Simulation summary

Calculations on an undercoordinated Ge atom (three bonds to Si, one dangling bond) near the boundary between SiO2 and the (001) surface of relaxed Si0.75Ge0.25 (0.5 Å into the Si0.75Ge0.25 from interface 2, total charge 0, reaction: Ge• + HCl → Ge-Cl + H) with RPBE + transition-state theory with a kT/h prefactor (remark: one path at one site in one model; the released atom ends up bonded, not free; not checked against measurements) yield a log10 of the ZPE-corrected forward rate constant in s⁻¹ at 125 °C of 2.8, a log10 of the ZPE-corrected forward rate constant in s⁻¹ at 400 °C of 7.1, a decadic logarithm of the ZPVE-corrected rate constant of the reverse reaction in s⁻¹ at 125 °C of 4.3 and a decadic logarithm of the ZPVE-corrected rate constant of the reverse reaction in s⁻¹ at 400 °C of 8.0.